First-principles data

## O-site vacancy at the (010)-plane 180° domain wall in Pca2₁ orthorhombic Hf0.5Zr0.5O2, with the tetragonal pattern kept and the polar layers in register, cations ordered in planes that alternate along c, at -2% biaxial strain across the polar axis, charge 0, defect at (0.25, 0.75, 0.25) of the non-polar parent's cell, 3-fold O site, one defect per 53 Å² of wall, wall moving with oxygen staying in its cation tetrahedron
r²SCAN on r²SCAN+rVV10 geometries results
remark: not checked against measurements
barrier for the wall to step through the defect (easier direction): 0.073 eV
barrier for the wall to step through the defect (harder direction): 0.167 eV
highest overall climb for the wall to pass the defect (easier direction): 0.225 eV
highest overall climb for the wall to pass the defect (harder direction): 0.261 eV
barrier for the same area of wall without the defect: 0.076 eV